{"formula": "bare amorphous InGaZnO4", "case": "Si atom (bonded to 3 C and Cl) of intact adsorbed SiMe3Cl, coverage 0.86 per nm²", "xc": "r2SCAN ΔSCF on r2SCAN+rVV10 geometries", "remark": "its lab check passed, but had no case like this; one small patch, and a learned potential made the glass; at best metastable, as a reacted form is lower", "Si 2p3/2 core-electron binding energy (CEBE) from the adsorbate-free substrate's vacuum level on a scale anchored to one measured line [eV]": 107.48}
{"formula": "TiN(001)/a-HfO₂/TiN(001) stack", "case": "N atom (bonded to 6 Ti at 2.09 to 2.15 Å; 3.0 Å from the defect's centre; 2.1 Å into the electrode from the electrode's outer plane) at an N vacancy (4.2 Å into the electrode from the electrode's outer plane) in a stack", "xc": "LAK ΔSCF on r2SCAN geometries", "remark": "atoms' shifts narrowly missed their lab check; one small model of the interface; the stack has a lower, rebuilt form", "Fermi-level-referenced N 1s binding energy (calibrated with one measured line) [eV]": 397.23, "N 1s XPS chemical shift from the mean line of the electrode interior in the defect-free stack [eV]": 0.17}
{"formula": "surface reaction Al(Me-amd)Cl(ads) → Al(Me-amd)(ads) + Cl(ads) on RhAl(110) with mixed Al/Rh termination", "case": "Me-amd: N,N'-dimethylacetamidinate", "xc": "rev-vdW-DF2", "r(Al···Cl) of the scissile bond in the transition structure [Å]": 2.77, "rigid-slab imaginary frequency at the first-order saddle point, given as a positive number [cm⁻¹]": 61, "total net Bader charge of the adsorbed species in the TS geometry [e]": 0.38, "E_ZPE(TS) − E_ZPE(IS) [eV]": -0.04}
{"formula": "amorphous In-Ga-Zn oxide (In:Ga:Zn = 1:1:2)", "case": "Ga atom (neighbours O at 1.85, 1.86 and 1.86 Å; H at 1.58 Å; nearest metal Zn at 2.89 Å; 1.58 Å from the defect) at interstitial H (charge -1; as H on metal; nearest metals Ga at 1.6 Å, Zn at 2.1 Å, Zn at 3.0 Å, In at 3.2 Å and Zn at 3.3 Å)", "xc": "LAK ΔSCF on r2SCAN geometries", "remark": "not checked against measurements; a learned potential made the glass; usually not the lowest form at this charge; includes a lasting rearrangement of the glass; without the cell's charged background, about 0.2 eV higher per unit of positive charge", "Ga 2p chemical shift in binding energy, referenced to the average of all Ga sites in the defect-free film [eV]": -0.20}
{"formula": "amorphous SiO₂ with a surface OH density of 4.1 nm⁻²", "case": "O atom (in a molecule with no bond to the surface; bonded to P; accepting 2 H bonds from O) of intact adsorbed BuPO3H2, surface coverage 0.69 nm⁻²", "xc": "r2SCAN ΔSCF on r2SCAN+rVV10 geometries", "remark": "not checked against measurements; one small patch, and a learned potential made the glass; the surface is metastable, as it has a lower form", "core-level O 1s binding-energy shift (relative to O bonded to P in gaseous BuPO3H2) [eV]": 0.45, "initial-state part of the O 1s shift (relative to O bonded to P in gaseous BuPO3H2) [eV]": 1.33, "final-state (screening) part of the O 1s shift (relative to O bonded to P in gaseous BuPO3H2) [eV]": -0.88}
{"formula": "gas-phase reaction ZnCl(OEt) → Zn(OEt) + Cl", "xc": "a collision-limit estimate on r2SCAN-D4//PBE0-D3(BJ)", "remark": "not checked against measurements", "log10 of the upper-bound first-order rate constant (s⁻¹) in the high-pressure limit at 200 °C": -31.0, "log10 of the upper-bound first-order rate constant (s⁻¹) in the high-pressure limit at 300 °C": -22.7, "log10 of the upper-bound first-order rate constant (s⁻¹) in the high-pressure limit at 400 °C": -16.8}
{"formula": "gas-phase dissociative ionization e⁻ + SiCl3(dmae) → SiCl3 + dmae⁺ (rearranged) + 2 e⁻", "case": "dmae: 2-dimethylaminoethoxo", "xc": "r2SCAN-D4//ωB97X-D3(BJ)", "remark": "not checked against measurements", "thermochemical threshold Eth(0 K) [eV]": 9.74}
{"formula": "gaseous BHF", "case": "name: fluorohydridoboron", "xc": "ωB97M-V//ωB97X-D3(BJ)", "ΔE_relax (cation, neutral geometry → cation geometry) [eV]": -1.32, "ΔE for anion relaxation from the neutral equilibrium structure [eV]": -0.28}
{"formula": "gaseous LaBr", "case": "name: lanthanum monobromide", "xc": "ωB97M-V//ωB97X-D3(BJ)", "remark": "a ground state's spin is unsure; spin-contaminated", "spin multiplicity of the ground state": 1}
{"formula": "Si", "case": "iridium at an interstitial site, total magnetization (μB): 1 for q = 0, 0 for q = -1", "xc": "DD-r2SCAN", "mass-weighted structural difference ΔQ = (Σ mi ΔR_i²)^½ between charge states 0 and -1 [amu^½ Å]": 3.90, "ΔR_max between charge states 0 and -1 [Å]": 0.25}
{"formula": "WN", "sg": "Pm-3m", "case": "Si on N's site", "xc": "RPBE on r2SCAN geometries", "remark": "not checked against measurements", "Si impurity formation energy, referenced to bulk Si and N₂ [eV]": 2.26}
{"formula": "the first transition state in the aqueous cleavage of the Si-O bond of SiH2(OSiH3)-OSiH3 (a cluster model of hydrogen silsesquioxane) by OH⁻", "case": "3 further explicit waters, etchant at 1 mol/L, associative path; at this point: Si-O forms and H transfer", "xc": "ωB97M-V/SMD//B3LYP-D4", "Si(central)–O(leaving) Wiberg index": 0.67, "IAO charge on the central Si atom [e]": 1.34, "IAO charge q(O) of the leaving atom [e]": -1.01, "bond order (Wiberg) of the nascent Si–O bond": 0.27}
{"formula": "gas-phase dissociation Fe(CO)3(NMe3)⁺ → Fe(CO)3 + NMe3⁺", "xc": "ωB97M-V//ωB97X-D3(BJ)", "remark": "not checked against measurements; a ground state's spin is unsure", "dissociation energy (T = 0 K) [eV]": 3.14}
{"formula": "freestanding ZrO₂ membrane with (001) faces and 4 cation layers, derived from the monoclinic P21/c polymorph", "case": "2 O replaced by 2 F apiece on each surface per 27 Å² cell", "xc": "HSE06 on r2SCAN+rVV10 geometries", "remark": "not checked against measurements; the k-mesh can miss a band edge", "electron affinity E_vac − EC (bulk EC, avg. of both faces) [eV]": 4.96}
{"formula": "aqueous cleavage of the B-O bond of [B(OH)2F-OSiH3]⁻ (a cluster model of borosilicate glass) by acid hydrolysis with H3O⁺", "case": "extra explicit H2O: 3, etchant: 1 mol/L, mechanism: dissociative", "xc": "r2SCAN-D4/SMD//B3LYP-D4", "remark": "this method missed its lab check; the change with temperature is unreliable", "log10(k_Eyring/s⁻¹) per bond at 80 °C with 1 mol/L etchant": 7.6, "log10(k_Eyring/s⁻¹) per bond at 160 °C with 1 mol/L etchant": 7.5}
{"formula": "cubic BAs", "sg": "F4̄3m, #216", "case": "beryllium atom occupying a boron lattice site, q = -1, no scattering by free electrons or holes", "xc": "r2SCAN + T-matrix and Boltzmann transport", "remark": "this method missed its lab check on dopants that give free carriers", "defect density required to reduce the lattice thermal conductivity by 10% at 300 K [cm^-3]": 1.6e+18, "defect density required to reduce the lattice thermal conductivity by 50% at 300 K [cm^-3]": 1.8e+19}
{"formula": "a-Si₃N₄ with an areal density of 4.3 per nm² for NH₂ and 4.3 per nm² for NH", "case": "HfCl4 adsorbed on a full inhibitor layer of benzotriazole (bound by benzotriazole + NH2* → C6H4N3* + NH3; 3.4 per nm²), slab cell with a surface area of 1.16 nm²", "xc": "transition-state theory on rev-vdW-DF2//r2SCAN+rVV10", "remark": "not checked against measurements; one patch of a glass that a learned potential made; the slab has a lower form; with estimated vibrations", "Arrhenius desorption activation energy of the intact molecule at 250 °C [eV]": 0.40, "log10 of the molecular desorption rate constant in s⁻¹ at 150 °C": 11.7, "log10 of the molecular desorption rate constant in s⁻¹ at 250 °C": 12.6}
{"formula": "reaction MoBr4(g) + SiH4(g) → Mo(s) + SiBr4(g) + 2 H2(g)", "xc": "ωB97M(2) with measured sublimation enthalpies", "remark": "the same calculation in ωB97M-V missed its lab check", "ΔHr at 298 K [eV]": -2.85}
{"formula": "TaC", "sg": "Fm-3m", "case": "Al on Ta's site, rich limits set by the pure elements or spontaneous vacancies, ignoring other compounds", "xc": "RPBE on r2SCAN geometries", "remark": "not checked against measurements", "heat of solution of bulk aluminum at the Ta-rich limit [eV]": 0.69, "heat of solution of bulk aluminum at the C-rich limit [eV]": 0.28}
{"formula": "gas-phase ion-pair formation e⁻ + SiEt2Cl2 → SiEt2Cl⁺ + Cl⁻ + e⁻", "xc": "r2SCAN-D4//ωB97X-D3(BJ)", "remark": "not checked against measurements", "thermochemical threshold Eth(0 K) [eV]": 7.88}
{"formula": "Na atom inserted into amorphous TiSi₂O₆", "case": "total charge +1, sample mean over the set of cells", "xc": "r2SCAN", "remark": "not checked against measurements; a learned potential made the glass", "barrier to diffuse 10 Å from its lowest-energy site [eV]": 0.62}
{"formula": "amorphous Ga2O3", "case": "Ga atom (bonded to 4 O; to 5 O without the defect; 3.85 Å from the defect) at an O vacancy (charge 0; the missing O was bonded to 3 Ga; nearest metals Ga at 1.5 Å, Ga at 1.6 Å, Ga at 2.5 Å, Ga at 3.3 Å and Ga at 3.3 Å)", "xc": "LAK on r2SCAN geometries", "remark": "such values missed their lab check; a learned potential made the glass", "C_Q (e²qQ/h) of ⁷¹Ga [MHz]": 22.9}
{"formula": "CuAl", "sg": "C2/m", "case": "Al on Cu's site paired with interstitial Cu, lowest such form found, cell with β = 125°", "xc": "PBEsol + dilute-defect thermodynamics", "remark": "not checked against measurements", "effective defect formation energy E_f,eff from the local Arrhenius slope of concentration at 300 °C, stoichiometric compound [eV]": 0.96, "Arrhenius formation energy at 300 °C in Al-rich material (0.2 at.% excess Al) [eV]": 0.66, "Arrhenius formation energy at 300 °C in Cu-rich material (0.2 at.% excess Cu) [eV]": 1.16}
{"formula": "single gas-phase pair of neutral N and Cs atoms", "case": "lowest state found, referenced to the free atoms", "xc": "scalar-relativistic MP2", "remark": "not checked against measurements", "pair interaction energy at an interatomic distance of 0.5 Å [eV]": 789.7, "pair interaction energy at an interatomic distance of 0.6 Å [eV]": 453.8, "pair interaction energy at an interatomic distance of 0.7 Å [eV]": 277.5, "pair interaction energy at an interatomic distance of 0.8 Å [eV]": 176.2, "pair interaction energy at an interatomic distance of 0.9 Å [eV]": 112.0, "pair interaction energy at an interatomic distance of 1 Å [eV]": 69.69}
{"formula": "gaseous Rh(NMe2)", "case": "name: (dimethylamido)rhodium", "xc": "PBE0-D3(BJ)//ωB97X-D3(BJ)", "remark": "not checked against measurements; a ground state's spin is unsure", "adiabatic ionization energy (AIE) [eV]": 6.67}
{"formula": "Ti", "sg": "P6₃/mmc, #194", "case": "close-packed step edges (alternating A/B) on the (0001) face, unreconstructed monatomic steps, vicinal (011̄4) surface, terrace width 5.0 Å, averaged over the two alternating steps", "xc": "r2SCAN+rVV10 on rescaled PBEsol geometries", "remark": "such dipoles came out smaller than the few measured ones", "step dipole moment per repeat unit (positive when it reduces the work function) [D]": 0.375}
{"formula": "gaseous Cr(mmp)3", "case": "mmp: 1-methoxy-2-methyl-2-propoxo", "xc": "PBE0-D3(BJ)", "shortest Cr-O bond length (center to ligand) [Å]": 1.872, "max. Cr-O bond length (central atom to ligand) [Å]": 2.176, "intrinsic atomic orbital charge on the central Cr [e]": 1.46, "QTAIM charge on the central Cr [e]": 1.89}
{"formula": "OH-terminated amorphous Al₂O₃ (7.2 OH nm⁻²)", "case": "reaction O-H* + Ru(EtCp)2 → O-Ru(EtCp)* + EtCpH (Ru(EtCp)2 = bis(ethylcyclopentadienyl)ruthenium) at a full inhibitor layer of (dimethylamino)trimethylsilane (bound by SiMe3(NMe2) + H* → SiC3H9* + C2H7N; 2.7 per nm²), 1.11 nm² surface unit cell, gas-phase pressure of 10 Pa", "xc": "transition-state theory on HSE06-D3(BJ)//r2SCAN+rVV10", "remark": "not checked against measurements; a higher saddle may lie on the way; from a constrained structure, not a true saddle; one patch of a glass that a learned potential made; the slab has a lower form; with estimated vibrations", "log10 of the site-normalised net rate (s⁻¹) at 150 °C, parallel reactions not considered": -39.1, "log10 of the site-normalised net rate (s⁻¹) at 250 °C, parallel reactions not considered": -32.1, "log10 of the site-normalised net rate (s⁻¹) at 350 °C, parallel reactions not considered": -27.4}
{"formula": "clean GaN (112̄0)", "case": "reaction Mg(C5H5)2(g) → MgC5H5* + C5H5* (dissociative adsorption; MgC5H5 goes to the Ga atom and C5H5 to the N atom) at two top atoms that surface each other across a trough (bare Ga and bare N), lateral cell area of 1.14 nm²", "xc": "HSE06-D3(BJ)//r2SCAN+rVV10", "remark": "not checked against measurements; one fragment hasn't reached its own site", "energy change on going from the separated reactants to the product [eV]": -0.97}
{"formula": "CCHCC(C)O on Ir(211)", "xc": "optB88-vdW//rev-vdW-DF2", "remark": "the same calculation in rev-vdW-DF2 missed its lab check", "reaction energy to form it from the gases CH₄, H₂O and H₂ [eV]": 6.36}
{"formula": "polar orthorhombic (Pca21) ZrO₂ with Al on 3.12% of the cation sites and Ta on 3.12% of the cation sites", "case": "σ = 0, Zr₃₀AlTaO₆₄ SQS (one configuration), homogeneous P reversal through Pbcm, O anions traversing the metal planes", "xc": "LDA", "remark": "the same calculation in r2SCAN+rVV10 missed its lab check; real films switch at far lower fields", "intrinsic coercive field from the maximum slope of the switching path, forward [MV/cm]": 13.1, "homogeneous-switching coercive field from the path's steepest slope, backward [MV/cm]": 13.3}
{"formula": "OH-terminated amorphous Ta₂O₅ (4.7 OH nm⁻²)", "case": "bis(ethylcyclopentadienyl)ruthenium adsorbed, slab cell with a surface area of 1.27 nm²", "xc": "transition-state theory on r2SCAN+rVV10", "remark": "not checked against measurements; one patch of a glass that a learned potential made; the slab has a lower form", "Arrhenius desorption activation energy of the intact molecule at 250 °C [eV]": 1.29, "log10 A (s⁻¹), molecular desorption, 250 °C": 17.7, "log10 of the molecular desorption rate constant in s⁻¹ at 150 °C": 2.4, "log10 of the molecular desorption rate constant in s⁻¹ at 250 °C": 5.3, "log10 of the molecular desorption rate constant in s⁻¹ at 350 °C": 7.3, "log10 of the molecular desorption rate constant in s⁻¹ at 450 °C": 8.7}